formula; symmetry; theory; remark; formation energy [eV/atom]
In3Al2P2Sb3; Imm2; LDA; -; -0.15
WReSe₄; P6̄m2; optB88-vdW; doubtful: it includes the strain energy of another functional's geometry; -0.28
Rb4PBr; P-6m2; PBE+D3(BJ); -; -0.75
Mg₁₄AlSb; P6̄m2; MACE-MPA-0 (machine-learned potential); -; -0.02
Sr₂ZrGeO₆; Fm3̄m; PBE; doubtful: it includes the strain energy of another functional's geometry; -2.83
GdY₂Ge₄; Cmcm; PBE+U; -; -0.79
ZrPt3Si2Ge2; Pm; PBEsol; doubtful: it includes the strain energy of another functional's geometry; -0.55
InYO₃; P3m1; r2SCAN; doubtful: it includes the strain energy of another functional's geometry; -2.74